First-principles data

Q: What does HISS+SOC give for Al2In2N3As (space group No. 8) (remark: doubtful)?
A: The calculated smallest direct gap is 0.398 eV.

Q: What does hybrid DFT (HSE06) give for HgCu2GeTe2SSe (space group No. 8) (+1.2% strain applied along the [001] axis) (remark: doubtful)?
A: The calculated smallest direct gap is 0.507 eV.

Q: What does MN15-L give for Ga2InN3 (space group No. 156)?
A: The calculated smallest direct gap is 0.712 eV.

Task: estimate the r2SCAN0 result for AuCsS (space group No. 63).
Answer: calculated smallest direct gap 3.889 eV

Task: estimate the hybrid DFT (HSE06) result for 2H-copper(I) aluminate.
Answer: calculated smallest direct gap 3.968 eV

Q: What does hybrid DFT (HSE06) give for Mg2CaH6 (space group No. 123)?
A: The calculated smallest direct gap is 3.460 eV.

Task: estimate the GW (G0W0 from r2SCAN) result for potassium azide (KN3) (space group No. 166).
Answer: calculated smallest direct gap 7.545 eV

Task: estimate the PBE0+SOC result for In2GaAlP4 (space group R3m) (on the lattice of In2GaAlAs4).
Answer: calculated smallest direct gap 1.807 eV

Q: What does GW (G0W0 from PBE) give for cubic perovskite CsHgF3 (space group Pm-3m) (-1.2% biaxial strain in the (111) plane)?
A: The calculated smallest direct gap is 4.798 eV.

Task: estimate the ωB97X result for Al5P4As (space group No. 119) (remark: doubtful: the k-mesh, or the interpolation on it, may be too coarse).
Answer: calculated smallest direct gap 7.778 eV

Task: estimate the evGW@r2SCAN result for CsHBrI (space group No. 6).
Answer: calculated smallest direct gap 7.240 eV

Q: What does DFT (r2SCAN) give for ZnSnSe2 (space group No. 59) (remark: doubtful: the gap is so narrow that the bands may be crossed or inverted)?
A: The calculated smallest direct gap is 0.675 eV.